Relaxed structures from a DFT study of Mg on Hf's site next to Ta on Hf's site in HfZrO4 (Pc)

They can include metastable forms and reference structures, such as a clean host or a free molecule. Learned potentials proposed many of the starting structures, and made any amorphous part.

A periodic cell (Hf22MgO96TaZr24, net moment 1 μB), relaxed in HSE06:
144
Lattice="-5.2703 -10.0914 5.0721 -5.2277 5.0457 -10.1443 5.2845 -5.0457 -10.1443" pbc="T T T"
Zr -0.128 -1.164 -17.736
O -1.395 -4.812 -16.454
O -1.304 0.169 -16.479
O -0.621 -2.329 -15.923
Hf -2.419 -6.214 -15.213
Ta 0.214 -3.84 -15.216
Mg -2.344 -1.102 -15.057
O -3.763 -5.2 -13.957
O -1.089 -4.831 -14.002
O -3.825 -0.173 -13.944
O -1.146 0.215 -13.899
O 0.714 -2.895 -13.503
O -4.51 -7.911 -13.411
O -1.89 -7.198 -13.412
O -4.544 -2.892 -13.377
O -1.878 -2.181 -13.301
Zr -2.748 -8.904 -12.668
Zr -0.111 -6.226 -12.68
Zr 2.518 -3.875 -12.693
Zr -0.158 -1.18 -12.675
Zr -2.753 1.147 -12.703
Zr -5.389 -6.255 -12.645
Zr -2.753 -3.819 -12.646
O -3.979 -10.32 -11.396
O -1.368 -9.9 -11.393
O -4.019 -5.242 -11.394
O 1.259 -5.233 -11.425
O -1.376 -4.872 -11.426
O 3.879 -4.852 -11.409
O -4 -0.191 -11.384
O -1.381 0.187 -11.382
O -3.324 -7.916 -10.874
O -0.685 -7.235 -10.869
O 1.923 -2.849 -10.922
O -5.948 -2.192 -10.865
O -3.317 2.189 -10.86
O -5.945 -7.237 -10.847
O -3.321 -2.869 -10.829
O -0.683 -2.184 -10.833
Hf 2.837 -6.219 -10.154
Hf -2.42 -11.26 -10.129
Hf -5.078 -8.957 -10.14
Hf 0.199 -8.916 -10.141
Hf -2.435 -6.227 -10.147
Hf -5.066 -3.878 -10.142
Hf 0.211 -3.87 -10.141
Hf -2.421 -1.176 -10.129
Hf -5.035 1.188 -10.135
O -3.809 -10.281 -8.873
O -1.174 -9.92 -8.868
O -3.809 -5.23 -8.874
O 1.457 -5.235 -8.902
O -6.437 -4.858 -8.865
O -1.185 -4.857 -8.892
O 4.08 -4.881 -8.89
O -6.436 0.181 -8.878
O -1.177 0.184 -8.86
O -3.803 -0.188 -8.845
O 3.366 -7.236 -8.354
O 0.735 -2.861 -8.362
O -1.908 -12.268 -8.328
O -4.53 -7.911 -8.331
O 0.743 -7.917 -8.313
O -7.171 -7.213 -8.317
O -1.904 -7.232 -8.346
O -4.552 -2.869 -8.332
O -7.172 -2.162 -8.333
O -1.915 -2.177 -8.321
O -4.523 2.186 -8.33
Zr 2.507 -8.927 -7.678
Zr -0.138 -11.273 -7.583
Zr -2.778 -8.908 -7.6
Zr -5.4 -6.24 -7.6
Zr -0.133 -6.201 -7.618
Zr -8.023 -3.86 -7.602
Zr -2.775 -3.87 -7.608
Zr 2.506 -3.917 -7.551
Zr -5.405 -1.198 -7.604
Zr -0.137 -1.207 -7.596
Zr -2.768 1.19 -7.597
O 1.162 -5.164 -6.401
O -4.033 -10.273 -6.325
O 1.232 -10.215 -6.333
O -1.412 -9.915 -6.31
O -9.277 -5.22 -6.326
O -4.04 -5.218 -6.329
O -6.662 -4.852 -6.32
O -1.432 -4.888 -6.339
O -4.122 -0.104 -6.298
O -1.432 0.165 -6.323
O -0.705 -12.274 -5.784
O -3.32 -7.899 -5.794
O 1.931 -7.793 -5.789
O -5.955 -7.224 -5.772
O -0.633 -7.245 -5.79
O 1.929 -2.852 -5.785
O -8.605 -2.829 -5.806
O -3.362 -2.826 -5.815
O -5.975 -2.177 -5.802
O -0.709 -2.207 -5.791
O -3.343 2.141 -5.72
Hf 0.185 -13.961 -5.065
Hf -2.462 -11.29 -5.054
Hf -5.072 -8.923 -5.065
Hf -7.703 -6.225 -5.066
Hf -2.446 -6.22 -5.064
Hf -5.08 -3.869 -5.074
Hf 0.207 -3.904 -5.068
Hf -2.427 -1.198 -5.054
Hf 0.136 -8.951 -5.019
O -3.816 -10.263 -3.797
O -1.196 -9.937 -3.784
O -9.081 -5.218 -3.798
O -3.823 -5.225 -3.813
O -6.451 -4.859 -3.795
O -1.213 -4.858 -3.811
O -3.814 -0.171 -3.827
O -1.183 0.174 -3.801
O -1.922 -12.296 -3.258
O -4.549 -7.908 -3.261
O -1.912 -7.232 -3.277
O -4.544 -2.866 -3.27
O 0.715 -2.854 -3.266
O -1.924 -2.171 -3.256
O -7.187 -7.216 -3.247
Zr -0.123 -6.208 -2.556
Zr -2.786 -8.905 -2.521
Zr -5.41 -6.228 -2.532
Zr -2.776 -3.871 -2.531
Zr -0.134 -1.189 -2.528
O -4.057 -10.271 -1.253
O -4.034 -5.23 -1.267
O -1.397 -4.859 -1.266
O -1.424 -9.914 -1.249
O -3.358 -7.899 -0.722
O -5.997 -7.248 -0.734
O -3.345 -2.867 -0.713
O -0.713 -2.189 -0.728
Hf -2.46 -11.275 0.02
Hf -5.092 -8.917 0.006
Hf -2.441 -6.229 -0.019
O -3.833 -10.259 1.272
O -3.832 -5.234 1.251
O -4.571 -7.907 1.807

A periodic cell (Hf22MgO96TaZr24, charge -1), relaxed in HSE06:
144
Lattice="-5.2703 -10.0914 5.0721 -5.2277 5.0457 -10.1443 5.2845 -5.0457 -10.1443" pbc="T T T"
Zr -0.129 -1.162 -17.743
O -1.346 -4.852 -16.452
O -1.316 0.152 -16.484
O -0.6 -2.345 -15.942
Hf -2.417 -6.217 -15.214
Ta 0.216 -3.855 -15.224
Mg -2.42 -1.23 -15.096
O -1.088 -4.833 -13.996
O -3.839 -0.185 -13.953
O -3.76 -5.211 -13.942
O -1.157 0.204 -13.907
O 0.711 -2.896 -13.509
O -4.512 -7.908 -13.412
O -1.888 -7.199 -13.405
O -4.539 -2.88 -13.374
O -1.877 -2.182 -13.287
Zr -2.751 -8.9 -12.667
Zr -5.387 -6.228 -12.671
Zr -0.111 -6.227 -12.673
Zr 2.516 -3.865 -12.688
Zr -2.75 -3.827 -12.652
Zr -0.161 -1.179 -12.685
Zr -2.755 1.131 -12.718
O -3.985 -10.32 -11.397
O -1.371 -9.905 -11.402
O -4.02 -5.239 -11.391
O 1.254 -5.224 -11.42
O -1.377 -4.869 -11.42
O 3.875 -4.858 -11.412
O -4 -0.193 -11.387
O -1.379 0.187 -11.386
O -3.326 -7.919 -10.87
O -5.949 -7.241 -10.86
O -0.692 -7.238 -10.876
O 1.928 -2.839 -10.92
O -5.947 -2.184 -10.857
O -3.314 2.183 -10.863
O -3.316 -2.871 -10.825
O -0.677 -2.18 -10.828
Hf -2.423 -11.259 -10.135
Hf -5.096 -8.963 -10.145
Hf 0.211 -8.912 -10.134
Hf -2.435 -6.231 -10.145
Hf 2.835 -6.218 -10.149
Hf -5.063 -3.87 -10.14
Hf 0.217 -3.865 -10.131
Hf -2.417 -1.178 -10.133
Hf -5.042 1.182 -10.128
O -3.813 -10.283 -8.877
O -1.183 -9.918 -8.883
O -3.807 -5.231 -8.872
O 1.47 -5.222 -8.898
O -6.433 -4.863 -8.866
O -1.176 -4.864 -8.883
O 4.084 -4.872 -8.893
O -6.413 0.169 -8.873
O -1.173 0.183 -8.862
O -3.79 -0.187 -8.846
O 0.715 -7.896 -8.353
O 3.369 -7.226 -8.356
O 0.737 -2.852 -8.358
O -1.911 -12.267 -8.335
O -4.541 -7.917 -8.336
O -7.171 -7.22 -8.323
O -1.919 -7.229 -8.345
O -4.548 -2.871 -8.331
O -7.17 -2.171 -8.326
O -1.909 -2.176 -8.32
O -4.515 2.186 -8.331
Zr -0.133 -11.261 -7.596
Zr -2.778 -8.909 -7.603
Zr -5.4 -6.247 -7.6
Zr -0.134 -6.211 -7.589
Zr -8.021 -3.863 -7.598
Zr -2.775 -3.867 -7.609
Zr -5.407 -1.186 -7.606
Zr -0.129 -1.199 -7.598
Zr -2.761 1.19 -7.599
Zr 2.47 -8.846 -7.537
Zr 2.51 -3.909 -7.546
O 1.142 -5.131 -6.406
O -4.027 -10.273 -6.33
O 1.238 -10.298 -6.319
O -1.393 -9.904 -6.333
O -9.282 -5.227 -6.326
O -4.044 -5.219 -6.328
O -6.666 -4.865 -6.324
O -1.446 -4.865 -6.329
O -4.094 -0.117 -6.298
O -1.417 0.172 -6.326
O -0.707 -12.283 -5.796
O -3.346 -7.897 -5.801
O 1.899 -7.899 -5.816
O -5.959 -7.227 -5.77
O -0.722 -7.222 -5.785
O -8.588 -2.856 -5.788
O -3.357 -2.827 -5.809
O 1.927 -2.843 -5.781
O -5.975 -2.194 -5.801
O -0.704 -2.193 -5.791
O -3.333 2.134 -5.723
Hf 0.186 -13.957 -5.066
Hf -2.437 -11.266 -5.061
Hf -5.07 -8.925 -5.069
Hf 0.227 -8.88 -5.063
Hf -7.708 -6.232 -5.068
Hf -2.456 -6.222 -5.069
Hf -5.082 -3.871 -5.073
Hf 0.196 -3.897 -5.067
Hf -2.423 -1.19 -5.058
O -3.811 -10.258 -3.801
O -1.185 -9.916 -3.8
O -9.081 -5.221 -3.796
O -3.836 -5.223 -3.802
O -6.454 -4.858 -3.799
O -1.223 -4.849 -3.806
O -3.81 -0.171 -3.823
O -1.179 0.178 -3.803
O -1.919 -12.285 -3.264
O -4.549 -7.908 -3.259
O -1.925 -7.213 -3.262
O -4.546 -2.862 -3.274
O 0.715 -2.859 -3.261
O -1.922 -2.17 -3.26
O -7.182 -7.215 -3.246
Zr -0.137 -6.204 -2.552
Zr -2.772 -8.9 -2.526
Zr -5.407 -6.222 -2.532
Zr -2.78 -3.868 -2.533
Zr -0.137 -1.19 -2.529
O -4.046 -10.265 -1.256
O -1.416 -9.908 -1.252
O -4.031 -5.229 -1.256
O -1.401 -4.85 -1.26
O -3.348 -7.891 -0.711
O -5.99 -7.244 -0.729
O -3.35 -2.848 -0.736
O -0.711 -2.189 -0.724
Hf -2.451 -11.274 0.016
Hf -5.078 -8.911 0.006
Hf -2.445 -6.203 0.014
O -3.83 -10.263 1.272
O -3.831 -5.206 1.281
O -4.567 -7.909 1.812

A periodic cell (Hf22MgO96TaZr24, charge -2, net moment 1 μB), relaxed in HSE06:
144
Lattice="-5.2703 -10.0914 5.0721 -5.2277 5.0457 -10.1443 5.2845 -5.0457 -10.1443" pbc="T T T"
Zr -0.128 -1.242 -17.681
O -1.484 -5.027 -16.55
O -1.374 0.208 -16.463
O -0.72 -2.198 -15.968
Ta -2.383 -6.206 -15.193
Hf -2.379 -1.208 -15.216
Mg 0.259 -3.789 -15.101
O -1.223 -4.826 -13.959
O -3.8 -0.179 -13.958
O -3.821 -5.278 -13.941
O -1.162 0.185 -13.949
O -1.91 -7.197 -13.46
O -4.531 -7.925 -13.387
O -4.518 -2.882 -13.419
O -1.912 -2.148 -13.378
O 0.756 -2.851 -13.282
Zr -2.753 -8.906 -12.673
Zr -5.377 -6.226 -12.669
Zr -0.124 -6.16 -12.743
Zr -2.735 -3.889 -12.72
Zr 2.475 -3.865 -12.682
Zr -0.122 -1.2 -12.667
Zr -2.752 1.17 -12.689
O -4.017 -10.248 -11.407
O -1.394 -9.915 -11.403
O -3.998 -5.222 -11.403
O 1.242 -5.238 -11.395
O 3.877 -4.86 -11.399
O -1.367 -4.848 -11.409
O -4.008 -0.187 -11.42
O -1.389 0.196 -11.395
O -3.322 -7.887 -10.869
O -0.703 -7.238 -10.899
O -3.308 -2.858 -10.856
O -5.939 -2.19 -10.888
O -3.322 2.195 -10.893
O -5.942 -7.223 -10.848
O 1.958 -2.88 -10.806
O -0.68 -2.17 -10.825
Hf -2.412 -6.214 -10.151
Hf -5.053 1.171 -10.157
Hf -2.442 -11.29 -10.145
Hf -5.058 -8.915 -10.141
Hf 0.192 -8.903 -10.146
Hf 2.836 -6.219 -10.139
Hf -5.04 -3.856 -10.133
Hf 0.207 -3.868 -10.141
Hf -2.429 -1.172 -10.135
O -3.803 -10.267 -8.88
O -1.17 -9.903 -8.869
O -3.797 -5.228 -8.874
O 1.451 -5.229 -8.874
O -6.421 -4.877 -8.875
O -1.172 -4.869 -8.879
O 4.084 -4.882 -8.863
O -3.814 -0.169 -8.897
O -6.425 0.187 -8.891
O -1.173 0.169 -8.87
O -7.151 -2.206 -8.388
O -4.529 2.195 -8.388
O -1.901 -12.269 -8.337
O -4.535 -7.917 -8.33
O 0.707 -7.913 -8.344
O -7.163 -7.227 -8.336
O -1.91 -7.224 -8.345
O 3.335 -7.238 -8.349
O -4.537 -2.873 -8.321
O 0.713 -2.876 -8.315
O -1.916 -2.175 -8.323
Zr -0.137 -11.277 -7.6
Zr -2.764 -8.914 -7.606
Zr 2.493 -8.929 -7.584
Zr -5.396 -6.232 -7.601
Zr -0.133 -6.232 -7.602
Zr -2.774 -3.857 -7.595
Zr 2.492 -3.871 -7.602
Zr -8.014 -3.837 -7.583
Zr -0.146 -1.183 -7.593
Zr -5.383 -1.149 -7.565
Zr -2.814 1.185 -7.553
O -3.979 -0.236 -6.354
O -4.021 -10.28 -6.324
O 1.198 -10.275 -6.319
O -1.408 -9.911 -6.327
O -9.288 -5.221 -6.323
O -4.026 -5.239 -6.329
O 1.231 -5.228 -6.337
O -6.658 -4.882 -6.328
O -1.398 -4.869 -6.336
O -1.375 0.202 -6.325
O -0.709 -12.281 -5.781
O -3.336 -7.906 -5.793
O 1.898 -7.907 -5.796
O -5.956 -7.24 -5.789
O -0.715 -7.244 -5.801
O -3.329 -2.88 -5.772
O 1.923 -2.85 -5.789
O -8.599 -2.819 -5.817
O -5.985 -2.225 -5.796
O -0.717 -2.186 -5.795
O -3.33 2.232 -5.84
Hf 0.19 -13.964 -5.054
Hf -2.441 -11.274 -5.06
Hf -5.078 -8.927 -5.063
Hf 0.182 -8.93 -5.073
Hf -7.703 -6.233 -5.057
Hf -2.444 -6.222 -5.072
Hf -5.073 -3.873 -5.062
Hf 0.186 -3.865 -5.075
Hf -2.482 -1.14 -5.079
O -3.82 -10.275 -3.797
O -1.2 -9.911 -3.799
O -9.048 -5.204 -3.805
O -3.818 -5.232 -3.799
O -6.443 -4.862 -3.796
O -1.193 -4.868 -3.815
O -3.816 -0.198 -3.776
O -1.195 0.181 -3.808
O -4.544 -7.917 -3.265
O -7.166 -7.231 -3.268
O -1.917 -7.227 -3.274
O -4.567 -2.865 -3.264
O 0.705 -2.864 -3.274
O -1.925 -2.178 -3.26
O -1.922 -12.265 -3.245
Zr -2.779 -8.91 -2.53
Zr -5.414 -6.235 -2.525
Zr -0.145 -6.231 -2.549
Zr -2.791 -3.847 -2.532
Zr -0.16 -1.176 -2.533
O -4.029 -10.277 -1.254
O -1.405 -9.901 -1.255
O -4.046 -5.222 -1.257
O -1.409 -4.865 -1.276
O -3.346 -7.896 -0.736
O -5.957 -7.227 -0.713
O -3.346 -2.86 -0.717
O -0.726 -2.194 -0.739
Hf -2.451 -11.26 0.011
Hf -5.081 -8.917 0.006
Hf -2.446 -6.218 0.002
O -3.828 -10.263 1.276
O -3.827 -5.23 1.272
O -4.565 -7.91 1.8

A periodic cell (Hf22MgO96TaZr24, net moment 1 μB), relaxed in DD-r2SCAN (20.5% exact exchange):
144
Lattice="-5.2573 -10.0683 5.0593 -5.2122 5.0342 -10.1186 5.2723 -5.0342 -10.1186" pbc="T T T"
Zr -0.123 -1.16 -17.692
O -1.375 -4.793 -16.411
O -1.288 0.176 -16.438
O -0.616 -2.313 -15.867
Hf -2.409 -6.196 -15.175
Ta 0.215 -3.831 -15.179
Mg -2.333 -1.091 -15.023
O -1.094 -4.809 -13.967
O -3.76 -5.196 -13.924
O -3.816 -0.179 -13.913
O -1.146 0.221 -13.871
O 0.709 -2.897 -13.458
O -4.502 -7.904 -13.367
O -1.889 -7.17 -13.369
O -4.536 -2.897 -13.334
O -1.879 -2.163 -13.26
Zr 2.514 -3.865 -12.663
Zr -2.741 1.144 -12.672
Zr -2.736 -8.885 -12.637
Zr -5.369 -6.237 -12.616
Zr -0.107 -6.21 -12.65
Zr -2.739 -3.812 -12.616
Zr -0.152 -1.174 -12.646
O -3.956 -10.299 -11.368
O -1.352 -9.873 -11.365
O -3.995 -5.232 -11.367
O 1.268 -5.224 -11.397
O -1.36 -4.856 -11.395
O 3.88 -4.836 -11.382
O -3.978 -0.193 -11.356
O -1.365 0.192 -11.354
O 1.925 -2.846 -10.883
O -3.307 -7.9 -10.834
O -5.922 -7.214 -10.808
O -0.676 -7.213 -10.829
O -3.304 -2.866 -10.789
O -5.926 -2.182 -10.825
O -0.674 -2.174 -10.795
O -3.302 2.181 -10.82
Hf -2.41 -11.231 -10.104
Hf -5.061 -8.935 -10.116
Hf 0.202 -8.897 -10.116
Hf -2.425 -6.21 -10.122
Hf 2.832 -6.201 -10.13
Hf -5.049 -3.871 -10.118
Hf 0.213 -3.863 -10.116
Hf -2.411 -1.17 -10.106
Hf -5.02 1.183 -10.111
O -3.802 -10.263 -8.854
O -3.804 -5.224 -8.855
O 1.448 -5.23 -8.883
O 4.064 -4.861 -8.871
O -1.187 -4.837 -8.872
O -6.421 0.187 -8.86
O -1.175 -9.889 -8.849
O -6.425 -4.839 -8.847
O -3.797 -0.194 -8.827
O -1.178 0.192 -8.841
O -1.907 -12.228 -8.297
O -4.522 -7.902 -8.3
O 0.736 -7.909 -8.281
O -7.157 -7.185 -8.287
O -1.903 -7.204 -8.314
O 3.352 -7.208 -8.325
O -4.544 -2.873 -8.301
O 0.729 -2.866 -8.331
O -1.914 -2.16 -8.291
O -7.158 -2.144 -8.301
O -4.516 2.17 -8.299
Zr 2.504 -8.906 -7.66
Zr -0.132 -11.244 -7.565
Zr -2.767 -8.888 -7.582
Zr -5.382 -6.223 -7.582
Zr -0.128 -6.185 -7.599
Zr -7.998 -3.852 -7.585
Zr -2.763 -3.862 -7.591
Zr -5.385 -1.193 -7.586
Zr -0.132 -1.202 -7.578
Zr -2.756 1.187 -7.58
Zr 2.503 -3.909 -7.534
O 1.174 -5.161 -6.38
O -4.012 -10.252 -6.31
O 1.241 -10.19 -6.316
O -1.397 -9.888 -6.295
O -9.242 -5.211 -6.311
O -4.017 -5.21 -6.313
O -1.416 -4.87 -6.322
O -6.634 -4.835 -6.305
O -4.098 -0.106 -6.282
O -1.416 0.169 -6.308
O -0.697 -12.24 -5.757
O -3.307 -7.885 -5.767
O 1.935 -7.775 -5.762
O -0.629 -7.222 -5.761
O -8.577 -2.824 -5.78
O -3.348 -2.822 -5.789
O 1.929 -2.848 -5.76
O -5.953 -2.166 -5.773
O -0.702 -2.197 -5.765
O -5.933 -7.202 -5.745
O -3.331 2.134 -5.693
Hf 0.186 -13.931 -5.054
Hf -5.057 -8.904 -5.053
Hf -7.681 -6.207 -5.055
Hf -2.436 -6.204 -5.053
Hf -5.064 -3.862 -5.062
Hf 0.209 -3.898 -5.057
Hf -2.454 -11.261 -5.043
Hf 0.135 -8.93 -5.007
Hf -2.42 -1.19 -5.044
O -3.813 -10.247 -3.791
O -1.199 -9.905 -3.78
O -9.063 -5.213 -3.793
O -3.818 -5.219 -3.807
O -6.44 -4.839 -3.79
O -1.214 -4.839 -3.805
O -3.813 -0.176 -3.821
O -1.187 0.183 -3.796
O -1.913 -7.203 -3.258
O -4.539 -2.87 -3.251
O -1.922 -12.256 -3.24
O -4.543 -7.9 -3.243
O -7.175 -7.187 -3.23
O 0.706 -2.859 -3.248
O -1.927 -2.153 -3.238
Zr -0.12 -6.193 -2.551
Zr -2.776 -8.886 -2.516
Zr -5.392 -6.21 -2.528
Zr -2.765 -3.862 -2.526
Zr -0.132 -1.184 -2.525
O -4.036 -10.251 -1.25
O -4.014 -5.222 -1.264
O -1.383 -4.844 -1.263
O -1.409 -9.886 -1.248
O -3.344 -7.885 -0.708
O -5.977 -7.227 -0.721
O -3.33 -2.864 -0.698
O -0.706 -2.179 -0.715
Hf -2.453 -11.246 0.018
Hf -5.077 -8.899 0.005
Hf -2.434 -6.212 -0.019
O -3.828 -5.229 1.245
O -3.83 -10.242 1.265
O -4.565 -7.898 1.811

A periodic cell (Hf22MgO96TaZr24, charge -1), relaxed in DD-r2SCAN (20.5% exact exchange):
144
Lattice="-5.2573 -10.0683 5.0593 -5.2122 5.0342 -10.1186 5.2723 -5.0342 -10.1186" pbc="T T T"
Zr -0.125 -1.16 -17.698
O -1.328 -4.838 -16.408
O -1.3 0.157 -16.443
O -0.596 -2.333 -15.888
Hf -2.407 -6.203 -15.176
Ta 0.216 -3.848 -15.187
Mg -2.412 -1.225 -15.061
O -1.093 -4.814 -13.961
O -3.757 -5.209 -13.91
O -3.831 -0.194 -13.922
O -1.157 0.206 -13.879
O 0.705 -2.9 -13.464
O -4.505 -7.903 -13.369
O -1.888 -7.173 -13.361
O -4.532 -2.888 -13.33
O -1.879 -2.166 -13.244
Zr 2.513 -3.858 -12.658
Zr -0.156 -1.176 -12.656
Zr -2.744 1.125 -12.688
Zr -2.741 -8.883 -12.637
Zr -5.368 -6.213 -12.641
Zr -0.107 -6.213 -12.642
Zr -2.738 -3.823 -12.623
O -3.963 -10.3 -11.37
O -1.357 -9.88 -11.374
O -3.997 -5.231 -11.363
O 1.262 -5.217 -11.392
O -1.362 -4.855 -11.39
O 3.875 -4.844 -11.384
O -3.979 -0.198 -11.359
O -1.364 0.19 -11.359
O 1.929 -2.838 -10.88
O -3.311 -7.906 -10.83
O -5.926 -7.221 -10.82
O -0.684 -7.219 -10.837
O -3.3 -2.87 -10.786
O -5.925 -2.176 -10.816
O -0.669 -2.172 -10.789
O -3.3 2.172 -10.822
Hf -2.414 -11.232 -10.11
Hf -5.079 -8.944 -10.12
Hf 0.212 -8.895 -10.109
Hf -2.426 -6.215 -10.12
Hf 2.83 -6.202 -10.126
Hf -5.047 -3.865 -10.116
Hf 0.218 -3.86 -10.107
Hf -2.408 -1.174 -10.11
Hf -5.027 1.175 -10.104
O -3.808 -10.267 -8.859
O -1.185 -9.889 -8.864
O -3.803 -5.228 -8.853
O 1.459 -5.221 -8.878
O 4.067 -4.854 -8.874
O -1.178 -4.846 -8.863
O -6.403 0.176 -8.851
O -6.422 -4.846 -8.848
O -3.786 -0.196 -8.829
O -1.176 0.189 -8.844
O -1.912 -12.229 -8.304
O -4.534 -7.911 -8.304
O 0.708 -7.892 -8.322
O -7.157 -7.195 -8.292
O -1.919 -7.202 -8.314
O 3.354 -7.201 -8.328
O -4.542 -2.877 -8.3
O 0.73 -2.859 -8.327
O -7.157 -2.156 -8.294
O -1.91 -2.161 -8.291
O -4.509 2.169 -8.3
Zr -0.129 -11.235 -7.578
Zr -2.766 -8.891 -7.585
Zr -5.383 -6.231 -7.582
Zr -0.129 -6.197 -7.57
Zr -7.997 -3.857 -7.58
Zr -2.764 -3.861 -7.592
Zr -5.388 -1.183 -7.587
Zr -0.125 -1.196 -7.58
Zr -2.75 1.184 -7.583
Zr 2.469 -8.829 -7.52
Zr 2.506 -3.903 -7.529
O 1.152 -5.128 -6.386
O -4.006 -10.255 -6.315
O 1.247 -10.28 -6.305
O -1.378 -9.878 -6.317
O -9.248 -5.22 -6.312
O -4.023 -5.212 -6.313
O -6.637 -4.851 -6.309
O -1.43 -4.851 -6.314
O -4.072 -0.121 -6.282
O -1.403 0.175 -6.311
O -0.7 -12.252 -5.769
O -3.332 -7.885 -5.773
O 1.901 -7.887 -5.789
O -0.715 -7.203 -5.757
O -8.56 -2.856 -5.76
O -3.343 -2.825 -5.784
O 1.926 -2.841 -5.755
O -5.954 -2.186 -5.773
O -0.698 -2.185 -5.764
O -5.938 -7.207 -5.743
O -3.322 2.125 -5.696
Hf 0.186 -13.929 -5.055
Hf -2.43 -11.239 -5.05
Hf -5.055 -8.908 -5.057
Hf 0.228 -8.864 -5.052
Hf -7.686 -6.217 -5.056
Hf -2.448 -6.206 -5.057
Hf -5.067 -3.866 -5.062
Hf 0.198 -3.893 -5.055
Hf -2.417 -1.185 -5.048
O -3.808 -10.244 -3.796
O -1.189 -9.887 -3.794
O -9.064 -5.218 -3.791
O -3.832 -5.219 -3.797
O -6.444 -4.841 -3.794
O -1.225 -4.832 -3.8
O -3.809 -0.178 -3.818
O -1.183 0.184 -3.798
O -4.541 -2.868 -3.256
O -1.921 -12.247 -3.247
O -4.544 -7.903 -3.241
O -7.171 -7.189 -3.228
O -1.927 -7.186 -3.243
O 0.705 -2.866 -3.243
O -1.926 -2.154 -3.243
Zr -2.763 -8.882 -2.522
Zr -5.391 -6.208 -2.527
Zr -0.134 -6.191 -2.547
Zr -2.77 -3.861 -2.527
Zr -0.135 -1.187 -2.525
O -4.025 -10.247 -1.253
O -1.402 -9.883 -1.25
O -4.011 -5.223 -1.254
O -1.388 -4.837 -1.256
O -3.335 -7.879 -0.697
O -5.971 -7.225 -0.716
O -3.338 -2.847 -0.723
O -0.705 -2.181 -0.712
Hf -2.444 -11.247 0.014
Hf -5.065 -8.895 0.004
Hf -2.439 -6.188 0.013
O -3.828 -10.248 1.265
O -3.828 -5.204 1.273
O -4.563 -7.903 1.816
